Calculated properties

| formula | symmetry | system | theory | remark | result |
|---|---|---|---|---|---|
| GaAl₂As₃ | Imm2, No. 44 | - | LDA | doubtful | electron effective mass 0.32 m_e |
| Ga₄Al₃As₆Bi | I-4m2, No. 119 | - | MACE-MPA-0 (machine-learned potential) | - | shear modulus (Hill average) 27.13 GPa; Young's modulus (Hill average) 71.09 GPa; elastic constant C11 104.0 GPa; elastic constant C12 26.86 GPa; elastic constant C13 52.04 GPa; elastic constant C33 93.55 GPa |
| PbSiCSn | Pmn2₁, No. 31 | - | MACE-MPA-0 (machine-learned potential) | without LO-TO splitting | highest zone-center phonon 650 cm-1 |
| ZrSnS₂Se₂ | - | atomically thin sheet, ε_biax = +2.4% in plane | LDA | - | density of states within about 0.2 eV of the Fermi level 0.202 states/eV per atom |